[rev-vdW-DF2] Ni(dmap)2 adsorbed on Ni/Si-terminated NiSi(111), dmap: 1-dimethylamino-2-propoxide (remark: some starts fell apart, so it may be short-lived): internal Ni-O bond length of the adsorbate = 2.18 Å